DFT results

With PBEsol, we obtain for UAuCu₄ (F4̄3m, No. 216) (uniaxial [001] strain of +1.6%) (remark: not the ground state; doubtful: a reported test of magnetic order or of stability may not show what is said of it) a largest spin moment on one atom of 1.363 μB. With rSCAN, we obtain for MgGa2GeO6 (R3) an electron effective mass of 0.29 m_e. Calculations on InScBi (P4/nmm) with MACE-MPA-0 (machine-learned potential) yield a shear modulus (Hill average) of 16.29 GPa, a Young's modulus (Hill average) of 42.64 GPa, an elastic constant C11 of 43.13 GPa, an elastic constant C12 of 25.58 GPa, an elastic constant C13 of 31.31 GPa and an elastic constant C33 of 99.48 GPa. Calculations on Mg₂GaAl₃O₈ (R3m, No. 160) with HSE06 yield an electron effective mass of 0.36 m_e. With PBEsol, we obtain for Pb₃SSe₂ (P3̄m1, No. 164) (biaxial ε∥ = -1.5%, (0001) plane) an energy relative to the unstrained cell of 3.138 meV/atom and a mean in-plane stress, positive in tension of -1.187 GPa. Calculations on NiRhPdGa (F4̄3m, No. 216) (+2% biaxial (001) strain at constant perpendicular cell length) with PBEsol yield an orbital moment of the most magnetic element of 0.085 μB, an energy relative to the unstrained cell of 12.71 meV/atom and a mean in-plane stress, positive in tension of 7.753 GPa. Calculations on Y₂S₂Se (R3̄m, No. 166) (keeping the Bi₂S₂Se lattice) with HSE06+D3(BJ) yield a calculated band gap of 3.26 eV. With RPA@r2SCAN, we obtain for AgAl₄ (R3̄m, No. 166) a formation energy of -0.01 eV/atom. Calculations on Ga5N2As2Sb (Cm) with PBEsol yield a calculated band gap of 0.00 eV. With r2SCANh, we obtain for Zr₂TiVS₈ (P3̄m1, No. 164) (1 GPa) a largest spin moment on one atom of 1.286 μB. Calculations on TaW₆Nb (P4/mmm, No. 123) with rev-vdW-DF2 yield a density of states within about 0.2 eV of the Fermi level of 0.387 states/eV per atom. Calculations on VFe₃ (Pm3̄m, No. 221) with MS-B86bl (remark: doubtful) yield a density of states within about 0.2 eV of the Fermi level of 1.024 states/eV per atom, a mean Fermi velocity of 2.262 10⁵ m/s, a spin polarisation near the Fermi level of -79.30 % and a largest spin moment on one atom of 2.180 μB.